Calculated properties

ordered In0.25Al0.75P (P-43m, no. 215), Mo_Al defect, chemically ordered alloy / DFT-r2SCAN / distance from the Mo atom to its nearest neighbour, P (charge +2) 2.36 Å / displacement of the Mo atom from the lattice site (charge +2) 0.01 Å / distance from the Mo atom to its nearest neighbour, P (charge +1) 2.39 Å / displacement of the Mo atom from the lattice site (charge +1) 0.01 Å